Computed values

Formula & Space group & Case & Functional & Result & measured \\
\hline
hexagonal Nb$_{2}$TaZrN$_{4}$ & No. 187 & - & PBEsol & lattice parameter a 2.994 angstrom; c lattice constant 11.05 angstrom; ρ 9.949 g/cm^3; mean nearest-neighbor separation 2.193 angstrom & - \\
rocksalt AgBr & No. 225 & under 4 GPa & PBEsol & lattice parameter a 5.553 angstrom; ρ 7.284 g/cm^3; mean nearest-neighbor separation 2.776 angstrom; shortest Br–neighbor distance in the first coordination shell 2.776 angstrom; maximum distance from Br to its first-shell neighbors 2.776 angstrom; relative volume change -6.215 % & AgBr (Fm-3m) at ambient pressure: density 6.47 g/cm³ (single crystal, 293 K); AgBr (sodium chloride structure, Fm-3m) at ambient pressure: a = 5.77 Å (298 K) \\
zincblende CdS & No. 216 & - & PBEsol & lattice parameter a 5.835 angstrom; ρ 4.831 g/cm^3; mean nearest-neighbor separation 2.526 angstrom; shortest Cd–neighbor distance in the first coordination shell 2.526 angstrom; maximum distance from Cd to its first-shell neighbors 2.526 angstrom & a = 5.82 Å (zincblende, 300 K), density 4.82 g/cm³ (cubic) \\
tetragonal ZnNaAs & No. 129 & (001) in-plane biaxial strain of -0.75% & PBEsol & lattice parameter a 4.092 angstrom; c lattice constant 7.075 angstrom; ρ 4.577 g/cm^3; mean nearest-neighbor separation 2.723 angstrom; shortest As–neighbor distance in the first coordination shell 2.563 angstrom; maximum distance from As to its first-shell neighbors 2.563 angstrom & unstrained ZnNaAs (C38, P4/nmm): a = 4.176, c = 7.088 Å \\